Computed values

r2SCAN+rVV10 gives monoclinic Ba2Ni2Zn (C2/m) a maximum ρλ over the transport axes of 53.8 ×10⁻¹⁶ Ω m².
r2SCAN + spin-orbit coupling predicts that tetragonal LaFeRuP2 (I-4m2) has an anisotropy constant K of 0.090 MJ/m³ and a magnetocrystalline anisotropy (MCA) of 0.048 meV per magnetic atom.
r2SCAN+rVV10 predicts that monoclinic La3PN (P21/m) has a maximum ρλ over the transport axes of 183 ×10⁻¹⁶ Ω m².
r2SCAN + spin-orbit coupling gives CdMn2Cl6 (P-31m) an orbital magnetic moment of manganese with spins along c of 0.005 μB and an orbital magnetic moment of manganese with spins along [1 −1 0] of 0.004 μB.
r²SCAN predicts that trigonal TlGeIrO6 (P-31c) has a computed SOC-corrected band gap of 0.06 eV.
r²SCAN predicts that the 197Au Mössbauer spectrum of Au2PdGa (P4/mmm) has an Au Mössbauer ΔE_Q of -1.62 mm/s, a main component V_zz of the EFG tensor at Au of -15.3 ×10²¹ V/m² and a quadrupole asymmetry parameter for gold of 0.05.
r²SCAN gives orthorhombic Ca2Au2Sn (Immm) a main component V_zz of the EFG tensor at Au of 36.0 ×10²¹ V/m² and a quadrupole asymmetry parameter for gold of 0.17.
DD-RSH-CAM gives an iodine substitutional on selenium in monoclinic GeAsSe (C2/m) an ε(+/0) − E_v of 0.80 eV, an E_c − ε(+/0) of 0.35 eV, an ε(0/-) − E_v of 1.09 eV and an E_c − ε(0/-) of 0.06 eV.
r2SCAN with HSE06 band edges predicts that Nb on Mo's site in Cs5BiMo4O16 (C2/c) (site 8f at 0.21 0.31 0.64, in the growth that favours it most) (remark: further charges may be stable) has an E_f(q = +2, E_F = E_VBM) of 0.25 eV, an E_f(q = 0, E_F = E_VBM) of 2.10 eV and an E_f(q = -1, E_F = E_VBM) of 3.57 eV.
r²SCAN predicts that orthorhombic Sr2NiIrAl4 (Amm2) has a main component V_zz of the EFG tensor at Ir of 22.5 ×10²¹ V/m² and a quadrupole asymmetry parameter for iridium of 0.30.
r²SCAN gives tetragonal Ca2IrPd3Ga4 (P-4m2) a main component V_zz of the EFG tensor at Ir of 14.4 ×10²¹ V/m² and a quadrupole asymmetry parameter for iridium of 0.00.
r²SCAN predicts that the Mössbauer hyperfine parameters of 197Au in tetragonal Fe3AuAl4 (P4/mmm) has an Au Mössbauer ΔE_Q of 0.99 mm/s, a main component V_zz of the EFG tensor at Au of 9.35 ×10²¹ V/m² and a quadrupole asymmetry parameter for gold of 0.00.
r2SCAN + spin-orbit coupling predicts that monoclinic Sc2Mn3Ni (C2/m) has an anisotropy constant K of 0.33 MJ/m³ and a magnetocrystalline anisotropy (MCA) of 0.066 meV per magnetic atom.
r2SCAN + spin-orbit coupling gives orthorhombic CsMnN2 (Cmce) an anisotropy constant K of 0.056 MJ/m³ and a magnetocrystalline anisotropy (MCA) of 0.026 meV per magnetic atom.
r2SCAN with HSE06's shift predicts that melt-quenched amorphous SbTe (atomic ratio Sb:Te = 59:41) (remark: a learned potential made the glass; this method failed a lab check: Tauc gap, between like materials) has a computed Tauc gap energy E_T of 0.445 eV.
r2SCAN + spin-orbit coupling predicts that orthorhombic MnGaB (Cmmm) has a m_orb(Mn) for M ∥ b of 0.020 μB, a m_orb(Ga) for M ∥ b of -0.002 μB, a m_orb(B) for M ∥ b of -0.002 μB, a manganese orbital moment m_orb for S ∥ a of 0.014 μB, a gallium orbital moment m_orb for S ∥ a of 0.000 μB and a boron orbital moment m_orb for S ∥ a of -0.002 μB.